Compound & Space group & System & Theory & Remark & Result \\
\hline
Ge7Si9 & Pm & positive charge carriers (holes) & HSE06 + spin-orbit coupling & - & Seebeck coefficient at 900 K and a carrier concentration of 1e+18 cm⁻³ 555 uV/K; Seebeck coefficient at 900 K and a carrier concentration of 1e+19 cm⁻³ 412 uV/K; Seebeck coefficient at 900 K and a carrier concentration of 1e+20 cm⁻³ 226 uV/K; Seebeck coefficient at 900 K and a carrier concentration of 1e+21 cm⁻³ 78 uV/K \\
As2SeS2 & R-3m & electrons in the conduction band & r²SCAN + spin-orbit coupling & The undoped crystal's own electrons and holes change the coefficient by 10 μV/K or more up to 10¹⁹ per cm³ at 900 K, and the second set's often at heavier doping and lower temperature too. Those values hang on the gap, and on giving electrons and holes the same relaxation time. r2SCAN usually makes a gap too narrow. HSE06 gives these bands a gap of 1.16 eV & Seebeck coefficient at 900 K and a carrier concentration of 1e+18 cm⁻³ -291 uV/K; Seebeck coefficient at 900 K and a carrier concentration of 1e+19 cm⁻³ -456 uV/K; Seebeck coefficient at 900 K and a carrier concentration of 1e+20 cm⁻³ -286 uV/K; Seebeck coefficient at 900 K and a carrier concentration of 1e+21 cm⁻³ -157 uV/K \\
YPdAs & Pnma & positive charge carriers (holes) & r²SCAN + spin-orbit coupling & The undoped crystal's own electrons and holes change the coefficient by 10 μV/K or more up to 10¹⁹ per cm³ at 300 K, up to 10²⁰ at 600 K and up to 10²⁰ at 900 K, and the second set's often at heavier doping and lower temperature too. Those values, of which some even have their sign reversed, hang on the gap, and on giving electrons and holes the same relaxation time. r2SCAN can close a real gap. HSE06 gives these bands a gap of 0.02 eV & Seebeck coefficient at 900 K and a carrier concentration of 1e+18 cm⁻³ -19 uV/K; Seebeck coefficient at 900 K and a carrier concentration of 1e+19 cm⁻³ -13 uV/K; Seebeck coefficient at 900 K and a carrier concentration of 1e+20 cm⁻³ 36 uV/K; Seebeck coefficient at 900 K and a carrier concentration of 1e+21 cm⁻³ 49 uV/K \\
HgZnSe2 & Pmn2_1 & electrons in the conduction band & r²SCAN + spin-orbit coupling & The undoped crystal's own electrons and holes change the coefficient by 10 μV/K or more up to 10¹⁸ per cm³ at 600 K and up to 10¹⁸ at 900 K, and the second set's often at heavier doping and lower temperature too. Those values hang on the gap, and on giving electrons and holes the same relaxation time. r2SCAN usually makes a gap too narrow. HSE06 gives these bands a gap of 0.82 eV & Seebeck coefficient at 900 K and a carrier concentration of 1e+18 cm⁻³ -162 uV/K; Seebeck coefficient at 900 K and a carrier concentration of 1e+19 cm⁻³ -130 uV/K \\
CuInGeSe4 & I-4 & positive charge carriers (holes) & HSE06 + spin-orbit coupling & - & Seebeck coefficient at 900 K and a carrier concentration of 1e+18 cm⁻³ 722 uV/K; Seebeck coefficient at 900 K and a carrier concentration of 1e+19 cm⁻³ 524 uV/K; Seebeck coefficient at 900 K and a carrier concentration of 1e+20 cm⁻³ 333 uV/K; Seebeck coefficient at 900 K and a carrier concentration of 1e+21 cm⁻³ 164 uV/K \\
KLiSi2O5 & P2_1 & positive charge carriers (holes) & r²SCAN + spin-orbit coupling & The holes are so heavy that they may hop rather than move in bands, which the calculation assumes & Seebeck coefficient at 900 K and a carrier concentration of 1e+18 cm⁻³ 862 uV/K; Seebeck coefficient at 900 K and a carrier concentration of 1e+19 cm⁻³ 664 uV/K; Seebeck coefficient at 900 K and a carrier concentration of 1e+20 cm⁻³ 465 uV/K; Seebeck coefficient at 900 K and a carrier concentration of 1e+21 cm⁻³ 265 uV/K \\
CsGaS2-mC16 & - & electrons in the conduction band & r²SCAN + spin-orbit coupling & - & Seebeck coefficient at 900 K and a carrier concentration of 1e+18 cm⁻³ -740 uV/K; Seebeck coefficient at 900 K and a carrier concentration of 1e+19 cm⁻³ -541 uV/K; Seebeck coefficient at 900 K and a carrier concentration of 1e+20 cm⁻³ -344 uV/K; Seebeck coefficient at 900 K and a carrier concentration of 1e+21 cm⁻³ -151 uV/K \\
Li8N2Te & I4_1md & positive charge carriers (holes) & r²SCAN + spin-orbit coupling & - & Seebeck coefficient at 900 K and a carrier concentration of 1e+18 cm⁻³ 809 uV/K; Seebeck coefficient at 900 K and a carrier concentration of 1e+19 cm⁻³ 610 uV/K; Seebeck coefficient at 900 K and a carrier concentration of 1e+20 cm⁻³ 413 uV/K; Seebeck coefficient at 900 K and a carrier concentration of 1e+21 cm⁻³ 221 uV/K \\
BaCdSbF & P4/nmm & holes & HSE06 + spin-orbit coupling & - & Seebeck coefficient at 900 K and a carrier concentration of 1e+18 cm⁻³ 87 uV/K; Seebeck coefficient at 900 K and a carrier concentration of 1e+19 cm⁻³ 378 uV/K; Seebeck coefficient at 900 K and a carrier concentration of 1e+20 cm⁻³ 210 uV/K; Seebeck coefficient at 900 K and a carrier concentration of 1e+21 cm⁻³ 90 uV/K \\
ZnBe2S3 & Fdd2 & positive charge carriers (holes) & HSE06 + spin-orbit coupling & - & Seebeck coefficient at 900 K and a carrier concentration of 1e+18 cm⁻³ 730 uV/K; Seebeck coefficient at 900 K and a carrier concentration of 1e+19 cm⁻³ 532 uV/K; Seebeck coefficient at 900 K and a carrier concentration of 1e+20 cm⁻³ 336 uV/K; Seebeck coefficient at 900 K and a carrier concentration of 1e+21 cm⁻³ 155 uV/K \\
CsAl(NH2)4 & P4/n & electrons & HSE06 + spin-orbit coupling & - & Seebeck coefficient at 900 K and a carrier concentration of 1e+18 cm⁻³ -522 uV/K; Seebeck coefficient at 900 K and a carrier concentration of 1e+19 cm⁻³ -325 uV/K; Seebeck coefficient at 900 K and a carrier concentration of 1e+20 cm⁻³ -146 uV/K \\
NaGaCr2O8 & C2/m & holes & r²SCAN + spin-orbit coupling & - & Seebeck coefficient at 900 K and a carrier concentration of 1e+18 cm⁻³ 791 uV/K; Seebeck coefficient at 900 K and a carrier concentration of 1e+19 cm⁻³ 592 uV/K; Seebeck coefficient at 900 K and a carrier concentration of 1e+20 cm⁻³ 394 uV/K; Seebeck coefficient at 900 K and a carrier concentration of 1e+21 cm⁻³ 196 uV/K \\
YScTeO6 & P-31c & holes & r²SCAN + spin-orbit coupling & The holes are so heavy that they may hop rather than move in bands, which the calculation assumes & Seebeck coefficient at 900 K and a carrier concentration of 1e+18 cm⁻³ 895 uV/K; Seebeck coefficient at 900 K and a carrier concentration of 1e+19 cm⁻³ 697 uV/K; Seebeck coefficient at 900 K and a carrier concentration of 1e+20 cm⁻³ 499 uV/K; Seebeck coefficient at 900 K and a carrier concentration of 1e+21 cm⁻³ 300 uV/K \\
AlGeO3 & P-31m & electrons in the conduction band & HSE06 + spin-orbit coupling & - & Seebeck coefficient at 900 K and a carrier concentration of 1e+18 cm⁻³ -530 uV/K; Seebeck coefficient at 900 K and a carrier concentration of 1e+19 cm⁻³ -334 uV/K; Seebeck coefficient at 900 K and a carrier concentration of 1e+20 cm⁻³ -154 uV/K \\
GeAsS & Pnna & positive charge carriers (holes) & HSE06 + spin-orbit coupling & - & Seebeck coefficient at 900 K and a carrier concentration of 1e+18 cm⁻³ 766 uV/K; Seebeck coefficient at 900 K and a carrier concentration of 1e+19 cm⁻³ 568 uV/K; Seebeck coefficient at 900 K and a carrier concentration of 1e+20 cm⁻³ 370 uV/K; Seebeck coefficient at 900 K and a carrier concentration of 1e+21 cm⁻³ 178 uV/K \\
SrLa2HfO6 & R3 & electrons in the conduction band & HSE06 + spin-orbit coupling & - & Seebeck coefficient at 900 K and a carrier concentration of 1e+18 cm⁻³ -581 uV/K; Seebeck coefficient at 900 K and a carrier concentration of 1e+19 cm⁻³ -385 uV/K; Seebeck coefficient at 900 K and a carrier concentration of 1e+20 cm⁻³ -204 uV/K; Seebeck coefficient at 900 K and a carrier concentration of 1e+21 cm⁻³ -108 uV/K \\
Y2Ru3Ge5 & Ibam & electrons in the conduction band & r²SCAN + spin-orbit coupling & The undoped crystal's own electrons and holes change the coefficient by 10 μV/K or more up to 10²¹ per cm³ at 300 K, up to 10²¹ at 600 K and up to 10²¹ at 900 K, and the second set's often at heavier doping and lower temperature too. Those values, of which some even have their sign reversed, hang on the overlap, and on giving electrons and holes the same relaxation time. HSE06 gives these bands no gap & Seebeck coefficient at 900 K and a carrier concentration of 1e+18 cm⁻³ 10 uV/K; Seebeck coefficient at 900 K and a carrier concentration of 1e+19 cm⁻³ 9 uV/K; Seebeck coefficient at 900 K and a carrier concentration of 1e+20 cm⁻³ 8 uV/K; Seebeck coefficient at 900 K and a carrier concentration of 1e+21 cm⁻³ -5 uV/K \\
ZnScGaO4 & R3m & holes & HSE06 + spin-orbit coupling & - & Seebeck coefficient at 900 K and a carrier concentration of 1e+18 cm⁻³ 824 uV/K; Seebeck coefficient at 900 K and a carrier concentration of 1e+19 cm⁻³ 626 uV/K; Seebeck coefficient at 900 K and a carrier concentration of 1e+20 cm⁻³ 428 uV/K; Seebeck coefficient at 900 K and a carrier concentration of 1e+21 cm⁻³ 236 uV/K \\
tetragonal calcium tungsten oxide & - & electrons in the conduction band & HSE06 + spin-orbit coupling & - & Seebeck coefficient at 900 K and a carrier concentration of 1e+18 cm⁻³ -810 uV/K; Seebeck coefficient at 900 K and a carrier concentration of 1e+19 cm⁻³ -612 uV/K; Seebeck coefficient at 900 K and a carrier concentration of 1e+20 cm⁻³ -414 uV/K; Seebeck coefficient at 900 K and a carrier concentration of 1e+21 cm⁻³ -220 uV/K \\
CaPdF4 & I4/mcm & holes & HSE06 + spin-orbit coupling & The holes are so heavy that they may hop rather than move in bands, which the calculation assumes & Seebeck coefficient at 900 K and a carrier concentration of 1e+18 cm⁻³ 863 uV/K; Seebeck coefficient at 900 K and a carrier concentration of 1e+19 cm⁻³ 665 uV/K; Seebeck coefficient at 900 K and a carrier concentration of 1e+20 cm⁻³ 466 uV/K; Seebeck coefficient at 900 K and a carrier concentration of 1e+21 cm⁻³ 265 uV/K \\
InSb3S6 & P2_1/m & electrons in the conduction band & r²SCAN + spin-orbit coupling & - & Seebeck coefficient at 900 K and a carrier concentration of 1e+18 cm⁻³ -625 uV/K; Seebeck coefficient at 900 K and a carrier concentration of 1e+19 cm⁻³ -432 uV/K; Seebeck coefficient at 900 K and a carrier concentration of 1e+20 cm⁻³ -235 uV/K; Seebeck coefficient at 900 K and a carrier concentration of 1e+21 cm⁻³ -90 uV/K \\
GaMoO4F & P4/nmm & positive charge carriers (holes) & HSE06 + spin-orbit coupling & - & Seebeck coefficient at 900 K and a carrier concentration of 1e+18 cm⁻³ 771 uV/K; Seebeck coefficient at 900 K and a carrier concentration of 1e+19 cm⁻³ 573 uV/K; Seebeck coefficient at 900 K and a carrier concentration of 1e+20 cm⁻³ 376 uV/K; Seebeck coefficient at 900 K and a carrier concentration of 1e+21 cm⁻³ 193 uV/K \\
ZrSnO4 & Cmmm & holes & r²SCAN + spin-orbit coupling & - & Seebeck coefficient at 900 K and a carrier concentration of 1e+18 cm⁻³ 721 uV/K; Seebeck coefficient at 900 K and a carrier concentration of 1e+19 cm⁻³ 523 uV/K; Seebeck coefficient at 900 K and a carrier concentration of 1e+20 cm⁻³ 327 uV/K; Seebeck coefficient at 900 K and a carrier concentration of 1e+21 cm⁻³ 152 uV/K \\
zirconium pentatelluride & Cmcm & electrons in the conduction band & r²SCAN + spin-orbit coupling & The undoped crystal's own electrons and holes change the coefficient by 10 μV/K or more up to 10¹⁹ per cm³ at 300 K, up to 10²⁰ at 600 K and up to 10²⁰ at 900 K, and the second set's often at heavier doping and lower temperature too. Those values hang on the gap, and on giving electrons and holes the same relaxation time. r2SCAN usually makes a gap too narrow. HSE06 gives these bands a gap of 0.07 eV & Seebeck coefficient at 900 K and a carrier concentration of 1e+18 cm⁻³ -32 uV/K; Seebeck coefficient at 900 K and a carrier concentration of 1e+19 cm⁻³ -45 uV/K; Seebeck coefficient at 900 K and a carrier concentration of 1e+20 cm⁻³ -142 uV/K; Seebeck coefficient at 900 K and a carrier concentration of 1e+21 cm⁻³ -120 uV/K \\
Ba2Zn7F18 & P-1 & positive charge carriers (holes) & HSE06 + spin-orbit coupling & The holes are so heavy that they may hop rather than move in bands, which the calculation assumes & Seebeck coefficient at 900 K and a carrier concentration of 1e+18 cm⁻³ 843 uV/K; Seebeck coefficient at 900 K and a carrier concentration of 1e+19 cm⁻³ 645 uV/K; Seebeck coefficient at 900 K and a carrier concentration of 1e+20 cm⁻³ 446 uV/K; Seebeck coefficient at 900 K and a carrier concentration of 1e+21 cm⁻³ 248 uV/K \\
NaSr2IO6 & P2_1/c & positive charge carriers (holes) & HSE06 + spin-orbit coupling & The holes are so heavy that they may hop rather than move in bands, which the calculation assumes & Seebeck coefficient at 900 K and a carrier concentration of 1e+18 cm⁻³ 882 uV/K; Seebeck coefficient at 900 K and a carrier concentration of 1e+19 cm⁻³ 684 uV/K; Seebeck coefficient at 900 K and a carrier concentration of 1e+20 cm⁻³ 485 uV/K; Seebeck coefficient at 900 K and a carrier concentration of 1e+21 cm⁻³ 288 uV/K \\
CaHI & P4/nmm & electrons & HSE06 + spin-orbit coupling & - & Seebeck coefficient at 900 K and a carrier concentration of 1e+18 cm⁻³ -608 uV/K; Seebeck coefficient at 900 K and a carrier concentration of 1e+19 cm⁻³ -410 uV/K; Seebeck coefficient at 900 K and a carrier concentration of 1e+20 cm⁻³ -221 uV/K; Seebeck coefficient at 900 K and a carrier concentration of 1e+21 cm⁻³ -92 uV/K \\
Sr3GaN3 & P6_3/m & positive charge carriers (holes) & HSE06 + spin-orbit coupling & - & Seebeck coefficient at 900 K and a carrier concentration of 1e+18 cm⁻³ 802 uV/K; Seebeck coefficient at 900 K and a carrier concentration of 1e+19 cm⁻³ 609 uV/K; Seebeck coefficient at 900 K and a carrier concentration of 1e+20 cm⁻³ 411 uV/K; Seebeck coefficient at 900 K and a carrier concentration of 1e+21 cm⁻³ 216 uV/K \\
MgZnSe2 & P-4m2 & positive charge carriers (holes) & r²SCAN + spin-orbit coupling & - & Seebeck coefficient at 900 K and a carrier concentration of 1e+18 cm⁻³ 722 uV/K; Seebeck coefficient at 900 K and a carrier concentration of 1e+19 cm⁻³ 524 uV/K; Seebeck coefficient at 900 K and a carrier concentration of 1e+20 cm⁻³ 330 uV/K; Seebeck coefficient at 900 K and a carrier concentration of 1e+21 cm⁻³ 160 uV/K \\
Ca2HfTiO6 & P21/c & holes & r²SCAN + spin-orbit coupling & - & Seebeck coefficient at 900 K and a carrier concentration of 1e+18 cm⁻³ 888 uV/K; Seebeck coefficient at 900 K and a carrier concentration of 1e+19 cm⁻³ 689 uV/K; Seebeck coefficient at 900 K and a carrier concentration of 1e+20 cm⁻³ 492 uV/K; Seebeck coefficient at 900 K and a carrier concentration of 1e+21 cm⁻³ 301 uV/K \\
K2NiF4-type potassium tetrafluorozincate & - & positive charge carriers (holes) & r²SCAN + spin-orbit coupling & - & Seebeck coefficient at 900 K and a carrier concentration of 1e+18 cm⁻³ 765 uV/K; Seebeck coefficient at 900 K and a carrier concentration of 1e+19 cm⁻³ 567 uV/K; Seebeck coefficient at 900 K and a carrier concentration of 1e+20 cm⁻³ 372 uV/K; Seebeck coefficient at 900 K and a carrier concentration of 1e+21 cm⁻³ 201 uV/K \\
AgPtF5 & C2/c & electrons in the conduction band & r²SCAN + spin-orbit coupling & The undoped crystal's own electrons and holes change the coefficient by 10 μV/K or more up to 10¹⁹ per cm³ at 600 K and up to 10²⁰ at 900 K, and the second set's often at heavier doping and lower temperature too. Those values hang on the gap, and on giving electrons and holes the same relaxation time. r2SCAN usually makes a gap too narrow. HSE06 gives these bands a gap of 1.82 eV & Seebeck coefficient at 900 K and a carrier concentration of 1e+18 cm⁻³ -331 uV/K; Seebeck coefficient at 900 K and a carrier concentration of 1e+19 cm⁻³ -335 uV/K; Seebeck coefficient at 900 K and a carrier concentration of 1e+20 cm⁻³ -343 uV/K; Seebeck coefficient at 900 K and a carrier concentration of 1e+21 cm⁻³ -203 uV/K \\